Calculated properties

We ran rev-vdW-DF2 on O2 on Al/Cu-terminated η2-CuAl(001) (axis setting b < c < a) (remark: some starts fell apart, so it may be short-lived) and found that its minimum adsorbate–surface O–Al distance is 1.80 Å and its d(O–O) in the adsorbate is 1.48 Å.
When the band of the Si-O stretch of OH bonded to Si (mixed with the motion of the slab's own bonds; the lower in wavenumber of 2 such; one mode per cell) at the reacting site after the step O-H* + HfCl4 → O-HfCl3* + HCl on alpha-cristobalite SiO2 (101) surface carrying 4.9 × 10¹⁴ single silanols/cm² (cell area 1.6 nm²) is calculated with r2SCAN+rVV10 (remark: the product may have lower forms), the proportion of the band due to the named motion is 73 %.